First-principles data

## copper (space group Fm-3m), isolated 1.14 nm thick (110) slab, 9 atomic layers thick, top surface covered by an ordered oxygen overlayer at 5.5 atoms nm⁻², T = 300 K, current ∥ [1-10]
RPBE on rescaled r2SCAN geometries results
remark: not checked against measurements
G_ball/W (ΔEF = -0.2 eV): 8.09 G₀/nm
G_ball/W (ΔEF = -0.1 eV): 8.80 G₀/nm
G_ball/W (ΔEF = +0.1 eV): 10.1 G₀/nm
G_ball/W (ΔEF = +0.2 eV): 10.3 G₀/nm

## ScAl (space group Pm-3m), Ca impurity, element-rich limits at μi = μi(pure element) or where a vacancy formation energy reaches zero, other compounds neglected
optB86b-vdW on r2SCAN geometries results
remark: the same calculation in r2SCAN missed its lab check; this route is in doubt
activation energy for Sc-vacancy-mediated diffusion at equilibrium under Sc-rich conditions, referenced to the most stable site: 2.73 eV
activation energy for Al-vacancy-mediated diffusion at equilibrium under Sc-rich conditions, referenced to the most stable site: 3.32 eV
activation energy for Sc-vacancy-mediated diffusion at equilibrium under Al-rich conditions, referenced to the most stable site: 1.78 eV
activation energy for Al-vacancy-mediated diffusion at equilibrium under Al-rich conditions, referenced to the most stable site: 6.17 eV

## the (11-22)[1-100] symmetric tilt grain boundary in hcp Ru, pulled along its normal at 0 K with the lateral lattice held, 44-site bicrystal 4.7 Å across at its narrowest with boundaries 13 Å apart, 450 eV cutoff, strain counted from the clean bicrystal's length, tension positive
DFT (r2SCAN) results
remark: not fully relaxed; a rearranged structure's, as it has already given way in part
normal component of stress at 21% extension: 25.0 GPa

## 4H-silicon carbide, substitutional S impurity at the C site complexed with interstitial N, 4H polytype, charge 0, spin 1/2, on the hexagonal site of C, about C1 symmetry, nucleus: C with 4 Si at 1.84 to 1.90 Å, 1.88 Å from the atom with the most spin
r2SCAN on HSE06 geometries results
remark: this charge is never the stable one
net unpaired spin inside the atomic Voronoi polyhedron: 0.042 electrons

## ordered Hf0.5Zr0.5O2 (space group Pc), substitutional La impurity at the Zr site complexed with a vacant O site, polar orthorhombic phase, Hf and Zr in alternate (001) planes, charge +1, on the O site with 2 Zr at 2.04 to 2.16 Å and 1 Hf at 2.13 Å, atom: Zr with 7 O at 2.00 to 2.89 Å, 2.4 Å from the defect
DFT (r2SCAN) results
Zr Bader charge q (ground state): 2.63 e
Δq_Bader(Zr) relative to the pristine bulk: -0.04 e

## amorphous In-Ga oxide (In:Ga = 1:5), Ga atom (bonded to 4 O; to 5 O without the defect; 2.05 Å from the defect) at an O vacancy (charge +2; the missing O was bonded to 3 Ga; nearest metals Ga at 1.8 Å, Ga at 2.0 Å, Ga at 2.3 Å, Ga at 2.5 Å and Ga at 3.2 Å)
HSE06 on r2SCAN geometries results
remark: such values missed their lab check; a learned potential made the glass; includes a lasting rearrangement of the glass; the sign means little, as η is near 1
⁷¹Ga quadrupole coupling C_Q (eQV_zz/h): -22.9 MHz

## rutile germanium dioxide, substitutional Si impurity at the Ge site complexed with a vacant Ge site, charge -2, spin 1, about C1 symmetry, nucleus: Si with 6 O at 1.76 to 1.81 Å, part of the defect, 5.4 Å from the atom with the most spin
hybrid DFT (HSE06) results
net unpaired spin inside the atomic Voronoi polyhedron: -0.010 electrons
PAW-sphere s spin population of the atom: -0.003 electrons
atomic p spin population ρp (PAW sphere): -0.006 electrons
d-orbital spin population in the atom's PAW sphere: -0.003 electrons

## ordered ZnSe0.25S0.75 (space group P-43m), substitutional Ba impurity at the Zn site, alloy with an ordered atomic arrangement
DFT (r2SCAN) results
minimum Ba–S interatomic distance in charge state +1: 2.86 Å
off-center distance of the Ba dopant, charge state +1: 0.33 Å

## theta-alumina, substitutional N impurity at the O site complexed with a vacant Al site, charge 0, spin 1, on the Al site with 4 O at a mean 1.77 Å and the O site with 3 Al at a mean 1.83 Å, about Cs symmetry, nucleus: O with 4 Al at 1.79 to 2.02 Å, 3.2 Å from the atom with the most spin
r2SCAN on HSE06 geometries results
remark: in a test radical the isotropic part was over 25% off the all-electron value
isotropic part of the ¹⁷O hyperfine tensor: -6.77 MHz
¹⁷O anisotropic HFCC A_aniso (A∥ = A_iso + 2A_aniso): -1.19 MHz

## second intermediate in the aqueous oxidation of the Ge-Si bond of Ge(OH)3-SiH3 (a cluster model of SiGe) by peracetic acid with HF, 3 further explicit waters, etchant at 1 mol/L, its parts already together, multistep oxidation; at this point: with the bond whole
ωB97M-V/SMD//B3LYP-D4 results
Wiberg bond order between the central Ge and the leaving Si: 0.82
IAO-derived charge of the germanium center: 1.22 e
IAO atomic charge on the departing Si atom: 0.66 e

## amorphous InZnO_x (In/Zn = 2/1), O atom (neighbours In at 2.06 Å (which has 5 O), In at 2.09 Å (6 O), In at 2.15 Å (6 O)), defect-free, melt-quenched sample 7
DFT (r2SCAN) results
remark: not checked against measurements; a learned potential made the glass
O 1s BE shift (initial state only) vs. mean O BE of the defect-free film: -0.17 eV

## fluorinated (001)-oriented m-HfO2 slab with 7.6 bridge-bonded F atoms per nm², surface Hf atom (bonded to 5 O and 2 F, and to O of the adsorbate; 1.3 Å below the adsorbate-free surface's top heavy atom) beside intact adsorbed H2O2, surface coverage 0.95 nm⁻²
r2SCAN on r2SCAN+rVV10 geometries results
remark: one of several forms of this termination; the surface is metastable, as it has a lower form
ground-state QTAIM charge of Hf: 2.70 e
Bader charge of Hf with the core hole (hole charge included): 2.86 e

## copper dialuminide (space group I4/mcm), C16-type, [110] tensile loading, transverse and shear stresses relaxed
DFT (r2SCAN) results
remark: past the first instability in r2SCAN
ρv² of the slowest elastic wave at 5% elongation: -1.7 GPa
ρv² of the slowest elastic wave at 10% elongation: -9.6 GPa

## TiN(100) clean surface, reaction Zr(NMe2)4 → Zr(NMe2)3* + NMe2* (dissociative adsorption), lateral cell area of 1.16 nm²
r2SCAN+rVV10 results
remark: its electronic state is in doubt
zero-point vibrational energy (ZPVE) correction to the adsorption energy of the reactant before it reacts: 0.04 eV
ΔZPE of reaction (separated reactants → product): -0.01 eV

## wurtzite GaN (space group P63mc), Mn on Ga's site next to interstitial F, charge +1, spin 1, about Cs symmetry, nucleus: N with 1 Mn at 1.90 Å and 3 Ga at 1.97 to 2.10 Å, 1.9 Å from the atom with the most spin, mean of 2 alike
PBEsol on HSE06 geometries results
remark: may be spin-contaminated
¹⁴N isotropic hyperfine coupling constant: -0.98 MHz
¹⁴N anisotropic hyperfine constant b (A∥ = a + 2b): -1.78 MHz
¹⁴N NQCC: 1.67 MHz
net unpaired spin inside the atomic Voronoi polyhedron: -0.036 electrons

## reaction Sc(Me-amd)3* → Sc(CH3NC(CH3)NCH2)(Me-amd)2* + H* on Al/Sc-terminated Al3Sc(111) precovered with 15.3 Al per nm², 2.03 nm² cell, Me-amd: N,N'-dimethylacetamidinate
optB88-vdW//rev-vdW-DF2 results
remark: the same calculation in rev-vdW-DF2 missed its lab check on clean surfaces' barriers; the surface itself rearranges; the layer rearranges into a higher form than its reference, and a lower one may exist; it binds differently on the clean surface
ETS(covered) − ETS(clean), both relative to the gas phase: -0.11 eV

## bixbyite indium oxide, substitutional Hg impurity at the In site, charge 0, spin 1/2, on the In site with 6 O at a mean 2.19 Å, about C2 symmetry, nucleus: In with 6 O at 2.16 to 2.19 Å, 2.19 Å from the atom with the most spin, mean of 2 alike
hybrid DFT (HSE06) results
indium-115 quadrupole coupling constant eQV_zz/h: 159 MHz
electric field gradient asymmetry parameter: 0.04
net unpaired spin inside the atomic Voronoi polyhedron: 0.000 electrons
PAW-sphere s spin population of the atom: -0.002 electrons
atomic p spin population ρp (PAW sphere): -0.001 electrons
d-orbital spin population in the atom's PAW sphere: 0.002 electrons

## elementary step BH3* + * → BH2* + H* on Pt(111)
rev-vdW-DF2 results
remark: the saddle is mainly another motion than the bond's breaking; further bonds break past the saddle
length of the breaking B-H bond in the transition state: 1.38 Å
magnitude of the TS imaginary frequency with the slab atoms held fixed: 423 cm^-1
Bader charge on the adsorbate in the transition state (net): 0.18 e
ZPE correction to the forward barrier: -0.02 eV

## AlN(10-10) fully terminated with NH2 on the top Al atoms and H on the top N atoms, one per atom, recoil ejection of Al(NH2) from the surface, center-of-mass impulse on Al(NH2) along the outward normal, with its Al atom 2.49 Å below the highest atom and 3 Al-N bonds to the substrate, cell area 0.93 nm², T = 0 K
r2SCAN molecular dynamics results
remark: not checked against measurements
estimated residual outward kinetic energy of Al(NH2) after escape, for a recoil energy of 17.25 eV: 1.97 eV

## niobium trialuminide (space group I4/mmm), Sb diffusion by exchange with a vacancy, Al sublattice, paired with V_Al, rich limits at the elemental references or the onset of spontaneous vacancy formation, other compounds not considered
PBEsol on r2SCAN geometries results
remark: the same calculation in r2SCAN missed its lab check; diffusion in real samples may be far faster
Q with thermal equilibrium vacancies (Nb-rich limit): 2.02 eV
Q with thermal equilibrium vacancies (Al-rich limit): 2.59 eV

## zinc-blende Si0.5Ge0.5 (space group F-43m), vacant Si site complexed with interstitial H, atomically ordered alloy, net magnetization 0 μB/cell (q = +1), 1 μB/cell (q = 0)
DD-r2SCAN results
remark: the carrier changes its orbital on the way; such barriers missed their lab check, and real ones can be far lower
classical h⁺ capture barrier (CCD curve crossing, q_initial = 0): 0.00 eV
Marcus activation energy for hole capture by the defect in charge state 0: 0.00 eV

## 2H-MoTe2 (space group P63/mmc) with I replacing 2.08% of the Te atoms (5.4×10²⁰ cm⁻³), periodically doped bulk layered solid, neutral dopants, cell held at the pristine r2SCAN+rVV10 size and shape, no spin-orbit interaction
LAK on r2SCAN+rVV10 geometries results
remark: not checked against measurements
M_tot per dopant: 0.78 μ_B
μ(I): 0.01 μ_B
magnetic moment on the ligands of I: 0.87 μ_B

## a-SiO2 with 4.1 F/nm², etch step (*O)SiF3 + CF3(g) → *OCF3 + SiF3(g) (CF3• breaking the last Si-O back bond, from the O side; once the site has reacted with 1 HF), site with one Si atom initially bonded to three F (1.56, 1.56, 1.57 Å) and one O (1.60 Å), 1.45 nm² surface cell
r2SCAN+rVV10 results
remark: one patch of a glass that a learned potential made; one site of one small amorphous model; the surface is metastable, as it has a lower form
O-C distance of the newly formed bond in the product: 1.34 Å

## rock-salt magnesium oxide, substitutional Ge impurity at the Mg site, charge +1, spin 1/2, about Oh symmetry, nucleus: Ge with 6 O at 2.07 to 2.11 Å, part of the defect and with the most spin
PBEsol on HSE06 geometries results
remark: this charge is never the stable one
e²qQ/h of ⁷³Ge: 0.00 MHz
net unpaired spin inside the atomic Voronoi polyhedron: 0.323 electrons